With r²SCAN, we obtain for scheelite-type lutetium orthovanadate (I4₁/a, No. 88) a me* of 2.25 m_e.

Calculations on La₂AlLuO₆ (Pm, No. 6) with r²SCAN yield a me* of 0.55 m_e.

With PBEsol, we obtain for Na2ZnMnCl6 (R3) a me* of 1.25 m_e.

Calculations on Mg3HgZn2S6 (Cm) with PBEsol yield a me* of 0.20 m_e.

With AM05, we obtain for Pb₃ZrTiSnO₉ (Cm, No. 8) (-1% biaxial strain in the (010) plane) a me* of 0.37 m_e.

With HSE06, we obtain for Rb₂HgSe₂ (C2/m, No. 12) (on the lattice of Cs2HgSe2) a me* of 0.35 m_e.

With r2SCAN+D3(BJ), we obtain for C₆H₁₀Cl₄N₄Pt (P-1, No. 2) (at 1 GPa) a me* of 2.59 m_e.

Calculations on C26H18Se2 (P-1) (at 4 GPa) with HSE06+D3 (remark: doubtful) yield a me* of 4.61 m_e.

In the lab, unstrained C (diamond, Fd-3m) shows an electron mass of 0.386 m_e (single crystal, conductivity, time-resolved cyclotron resonance). Calculations on carbon (C2/m, No. 12) (-0.5% uniaxial strain along [100]) with r²SCAN yield a me* of 0.42 m_e.

Calculations on NbCoSi (F-43m, No. 216) with LDA yield a me* of 0.20 m_e.

With PBEsol, we obtain for Ca₂AuO₂I (R-3m, No. 166) a me* of 0.54 m_e.

Calculations on CaB₂S₄ (I4/m, No. 87) with r²SCAN (remark: doubtful) yield a me* of 1.69 m_e.

Calculations on thallium nitrite (P3₁21, No. 152) (+2.4% biaxial strain in the (0001) plane) with HSE06 yield a me* of 1.21 m_e.

Calculations on CdBi2S4 (R-3m) (+0.75% uniaxial strain along [1-100]) with r2SCAN+D3(BJ) yield a me* of 0.24 m_e.

With rVV10, we obtain for C₆H₆O₄ (P2₁, No. 4) a me* of 2.42 m_e.

With r2SCAN+D3(BJ), we obtain for C₆H₆N₄O₂ (P-1, No. 2) (+2% biaxial strain in the (100) plane, other dimensions held) (remark: doubtful) a me* of 2.46 m_e.